Computed values

When [PtCl2(OH)4]2− in water (octahedral, S = 0) is calculated with ωB97M-V/SMD//B3LYP-D4 with no outer waters, the Wiberg bond order of the Pt–Cl bond is 0.44, the min. Pt–O(hydroxo) Wiberg bond order (WBO) is 0.45 and the max Wiberg BO for Pt–hydroxo bonds is 0.49. When the aqueous [PtCl(OH)(H2O)2] complex (square planar, S = 0) is calculated with ωB97M-V/SMD//B3LYP-D4 with no outer waters, the Wiberg bond order of the Pt–Cl bond is 0.56, the Pt–OH Wiberg bond index is 0.57 and the Pt–OH2 Wiberg bond index is 0.27.